Calculated properties

In3TlF10 (Pmma), neutral vacancy on the Tl sublattice (V_Tl), under thallium-rich conditions by DFT-r2SCAN → formation energy E_f 4.22 eV